Computed values

## monoclinic ScBi3O6 in P2_1/c, (010) surface, 12.3 Å thick
LDA results
remark: doubtful: the cell may not be fully relaxed
calculated electronic band gap: 2.32 eV

## orthorhombic Sr2Y2Cu2SeSTe4 in Amm2
r²SCAN results
V/N: 27.2 Å3/atom

## hexagonal YCuSi in P-6m2, (11-20) surface, 16.3 Å thick
r²SCAN results
calculated electronic band gap: 0.00 eV

## tetragonal NaAlI4 in I-4
PET-OMAD-S (machine-learned potential) results
remark: doubtful: it relaxed to a cell whose proportions differ from the given one's by over 8%; without LO-TO splitting
highest-frequency Γ mode without LO–TO splitting: 327 cm^-1

## monoclinic HfTiS2Se2 in Pm, neutral vacancy on the sulfur sublattice (next to 1 Hf and 2 Ti), 24-atom host supercell, chemical potentials taken from the elemental phases
optB88-vdW results
remark: doubtful: it includes the strain energy of another functional's geometry
defect formation energy: 2.64 eV

## NbPdSi in P-62m, (10-10) surface, 9.2 Å film
HSE12s results
remark: doubtful: it includes the strain energy of another functional's geometry
surface energy γ: 2.08 J/m²

## tetragonal FeRh5Pt4 in P4/mmm
PET-OMat-S (machine-learned potential) results
remark: not the ground state
wavenumber of the lowest-lying optical phonon at the Brillouin zone centre (negative if imaginary): 44.93 cm^-1

## orthorhombic HfCoSi in Pnma, (010) surface, 3.8 Å thick
r²SCAN results
⟨d_NN⟩: 2.323 Å
slab thickness between the outermost nuclei: 2.370 Å
minimum atomic pair distance r_min: 2.248 Å